Simulation summary

Calculations on intermetallic Os2Al3 (I4/mmm) with Ziman's formula (on r2SCAN's electron-phonon coupling, with PBEsol's spin-orbit correction) yield a temperature coefficient of the phonon-limited resistivity at 300 K (r2SCAN, with any spin-orbit correction) of 0.384 % per K.
With DFT-r2SCAN, we obtain for SrMn2As2 (strontium manganese arsenide) (I4/mmm) a volume per atom of 21.8 A^3/atom.